Simulation summary

| Compound | Theory | Hirshfeld charge of the tungsten atom in the product [e] |
|---|---|---|
| gas-phase addition W((CH3)3CN)2(N(CH3)2)2 + H2 → WH((CH3)3CNH)((CH3)3CN)(N(CH3)2)2 | ωB97X-D3(BJ) | 0.59 |